When tetragonal ScVFe₂ (No. 123) is calculated with r²SCAN, the absorption of a small sphere in water (400 to 700 nm) is 15 μm²/μm³ and the absorption of a small sphere in water (700 to 1350 nm) is 5.3 μm²/μm³.